First-principles data

Compound, Symmetry, Case, Theory, Remark, Result
TiSi2, Fddd, "free-standing 1.24 nm thick (010) film, with a the shortest axis and c the longest, 18 atomic layers, both faces Si-terminated and cut 0.72 Å above the next Ti layer, with 4.9 O atoms/nm² adsorbed in an ordered layer on the top face, 300 K, current along [100], by projection on atomic spheres", r2SCAN meta-GGA, -, "share of the ballistic conductance (layer 18 from the top, Si) 2.9 %"
Ni2Si, Pnma, "free-standing 0.74 nm thick (010) film, 4 atomic layers, 300 K, current along [100], by projection on atomic spheres", r2SCAN meta-GGA, -, "share of the ballistic conductance (layer 1 from the top, Ni/Si) 27.4 %; share of the ballistic conductance (layer 2 from the top, Ni/Si) 22.6 %"
NbP, #109, "freestanding 1.75 nm thick membrane with (112) surface orientation, made, asymmetric slab of 16 atomic layers, Nb-terminated top surface, T = 300 K, transport along [1-10], projected onto atomic spheres", r2SCAN meta-GGA, "magnetic here, unlike the bulk, perhaps spuriously; functionals differ widely on its moments", "share of the ballistic conductance (layer 7 from the top, Nb) 6.7 %; share of the ballistic conductance (layer 8 from the top, P) 0.4 %; share of the ballistic conductance (layer 9 from the top, Nb) 6.4 %; share of the ballistic conductance (layer 10 from the top, P) 0.4 %; share of the ballistic conductance (layer 11 from the top, Nb) 7.0 %; share of the ballistic conductance (layer 12 from the top, P) 0.4 %"
NbSi2, #180, "freestanding 1.13 nm thick membrane with (10-11) surface orientation, made, 29 atomic planes thick, silicon outermost on each side, initially 0.67 Å from the silicon plane beneath, conduction along [1-210] at 300 K, decomposed by atomic-sphere weights", r2SCAN meta-GGA, partly reconstructed from the ideal cut, "share of the ballistic conductance (layer 13 from the top, Si) 0.8 %; share of the ballistic conductance (layer 14 from the top, Nb) 8.0 %; share of the ballistic conductance (layer 15 from the top, Nb) 6.9 %; share of the ballistic conductance (layer 16 from the top, Nb) 8.9 %; share of the ballistic conductance (layer 17 from the top, Si) 0.7 %; share of the ballistic conductance (layer 18 from the top, Si) 0.4 %"
MoP, #187, "freestanding 0.84 nm thick membrane with (10-10) surface orientation, made, [0001] transport at 300 K, asymmetrically terminated film of 6 atomic planes, P-terminated top side decorated with ordered O adatoms at an areal density of 9.7 nm⁻², using atomic-sphere projection weights", r2SCAN meta-GGA, -, "share of the ballistic conductance (on the adsorbed O) 1.4 %; share of the ballistic conductance (layer 1 from the top, P) 0.7 %; share of the ballistic conductance (layer 2 from the top, Mo) 19.6 %; share of the ballistic conductance (layer 3 from the top, P) 1.2 %; share of the ballistic conductance (layer 4 from the top, Mo) 17.6 %; share of the ballistic conductance (layer 5 from the top, P) 3.0 %"
Pt, #225, "freestanding 1.13 nm thick membrane with (111) surface orientation, made, slab of 5 atomic layers, ordered N adlayer (7.5 atoms/nm²) on the top surface, 300 K, transport along [10-1], projected onto atomic spheres", GGA-PBEsol, the adsorbed layer is unstable against desorbing as molecules, share of the ballistic conductance (on the adsorbed N) 1.5 %; share of the ballistic conductance (layer 1 from the top) 8.3 %; share of the ballistic conductance (layer 2 from the top) 18.5 %; share of the ballistic conductance (layer 3 from the top) 22.9 %; share of the ballistic conductance (layer 4 from the top) 26.3 %; share of the ballistic conductance (layer 5 from the top) 22.6 %
Al3Hf, #139, "freestanding 1.17 nm thick membrane with (112) surface orientation, made, Al3Ti-type (D0₂₂), 5 atomic layers, at 300 K, current direction [11-1], atomic-sphere projection", r2SCAN meta-GGA, -, "share of the ballistic conductance (layer 1 from the top, Al/Hf) 27.9 %; share of the ballistic conductance (layer 2 from the top, Al/Hf) 15.5 %; share of the ballistic conductance (layer 3 from the top, Al/Hf) 13.2 %"
Al3Sc, Pm-3m, "free-standing 2.03 nm diameter [110] nanowire, 110 atoms per repeat, as Al82Sc28, 300 K, current along the wire, by projection on atomic spheres", r2SCAN meta-GGA, a slightly lower magnetic state may exist, share of the ballistic conductance (on the undercoordinated atoms) 53.0 %
Mo3Si, Pm-3n, "free-standing 0.96 nm diameter [100] nanowire, 24 atoms per repeat, as Mo18Si6, 300 K, current along the wire, by projection on atomic spheres", r2SCAN meta-GGA, "magnetic here, unlike the bulk, perhaps spuriously", share of the ballistic conductance (on the undercoordinated atoms) 87.0 %
Re, #194, "suspended 0.77 nm diameter [10-10]-oriented nanowire, resolved by projection on spheres around the atoms, axial current, 300 K, 15 atoms in the 1D unit cell", r2SCAN meta-GGA, -, share of the ballistic conductance (on the undercoordinated atoms) 96.0 %
PtAl2, #225, "suspended 0.94 nm diameter [100]-oriented nanowire, 24 atoms/cell, cell formula Al16Pt8, 300 K, I ∥ wire axis, site-projected within atomic spheres", r2SCAN meta-GGA, -, share of the ballistic conductance (on the undercoordinated atoms) 79.0 %
Pd2Al3, #164, "freestanding 2.06 nm thick membrane with (0001) surface orientation, made, conduction along [11-20] at 300 K, partitioned by atomic-sphere projection weights, slab of 20 atomic layers cleaved to leave Al 1.02 Å above the underlying Pd plane on each face", r2SCAN meta-GGA, -, "share of the ballistic conductance (layer 7 from the top, Pd) 10.2 %; share of the ballistic conductance (layer 8 from the top, Al) 1.8 %; share of the ballistic conductance (layer 9 from the top, Pd) 10.0 %; share of the ballistic conductance (layer 10 from the top, Al) 2.0 %"
Al3Zr, I4/mmm, "free-standing 5.38 nm thick (001) film, D023 structure, 37 atomic layers, both faces Al-terminated and cut 2.14 Å above the next Al/Zr layer, 300 K, current along [010], by projection on atomic spheres", r2SCAN meta-GGA, -, "share of the ballistic conductance (layer 13 from the top, Al) 1.3 %; share of the ballistic conductance (layer 14 from the top, Al) 0.7 %; share of the ballistic conductance (layer 15 from the top, Zr) 5.5 %; share of the ballistic conductance (layer 16 from the top, Al) 1.2 %; share of the ballistic conductance (layer 17 from the top, Zr) 5.7 %; share of the ballistic conductance (layer 18 from the top, Al) 0.7 %"
PtAl, #198, "freestanding 4.88 nm thick membrane with (100) surface orientation, made, 40 atomic planes, Al/Pt-terminated top and bottom, each cut 0.92 Å above the next Al/Pt plane, 300 K, J ∥ higher-σ in-plane <100> axis, site-projected within atomic spheres", r2SCAN meta-GGA, -, "share of the ballistic conductance (layer 25 from the top, Al/Pt) 2.1 %; share of the ballistic conductance (layer 26 from the top, Al/Pt) 2.3 %; share of the ballistic conductance (layer 27 from the top, Al/Pt) 2.1 %; share of the ballistic conductance (layer 28 from the top, Al/Pt) 2.1 %; share of the ballistic conductance (layer 29 from the top, Al/Pt) 2.0 %; share of the ballistic conductance (layer 30 from the top, Al/Pt) 2.1 %"
MoSi2, I4/mmm, "free-standing 2.94 nm thick (110) film, 13 atomic layers, with 5.6 N atoms/nm² adsorbed in an ordered layer on the top face, 300 K, current along [1-1-1], by projection on atomic spheres", r2SCAN meta-GGA, -, "share of the ballistic conductance (layer 6 from the top, Mo/Si) 4.2 %; share of the ballistic conductance (layer 7 from the top, Mo/Si) 4.4 %; share of the ballistic conductance (layer 8 from the top, Mo/Si) 4.4 %; share of the ballistic conductance (layer 9 from the top, Mo/Si) 4.8 %; share of the ballistic conductance (layer 10 from the top, Mo/Si) 5.1 %; share of the ballistic conductance (layer 11 from the top, Mo/Si) 5.5 %"
TaN, #187, "freestanding 1.3 nm thick membrane with (0001) surface orientation, made, 9 atomic planes, Ta termination on each side, ordered H adsorption on the top surface at 6.7 atoms nm⁻², [11-20] transport at 300 K, from projections onto atom-centered spheres", r2SCAN meta-GGA, a slightly lower magnetic state may exist, "share of the ballistic conductance (on the adsorbed H) 0.0 %; share of the ballistic conductance (layer 1 from the top, Ta) 7.7 %; share of the ballistic conductance (layer 2 from the top, N) 0.8 %; share of the ballistic conductance (layer 3 from the top, Ta) 2.3 %; share of the ballistic conductance (layer 4 from the top, N) 0.2 %; share of the ballistic conductance (layer 5 from the top, Ta) 2.7 %"
Mo, #229, "freestanding 1.18 nm thick membrane with (111) surface orientation, made, slab of 13 atomic layers, ordered N adlayer (5.8 atoms/nm²) on the top surface, 300 K, transport along [10-1], projected onto atomic spheres", r2SCAN meta-GGA, -, share of the ballistic conductance (layer 12 from the top) 6.3 %; share of the ballistic conductance (layer 13 from the top) 9.7 %
W2N, #141, "freestanding 0.75 nm thick membrane with (101) surface orientation, made, [010] transport at 300 K, from projections onto atom-centered spheres, slab of 12 atomic layers with two tungsten-terminated surfaces, each cleaved 0.94 Å above the subsurface N/W layer", r2SCAN meta-GGA, "magnetic here, unlike the bulk, perhaps spuriously; functionals differ widely on its moments; another spin state competes", "share of the ballistic conductance (layer 1 from the top, W) 19.0 %; share of the ballistic conductance (layer 2 from the top, W) 7.4 %; share of the ballistic conductance (layer 3 from the top, N) 2.4 %; share of the ballistic conductance (layer 4 from the top, N) 1.6 %; share of the ballistic conductance (layer 5 from the top, W) 9.5 %; share of the ballistic conductance (layer 6 from the top, W) 10.0 %"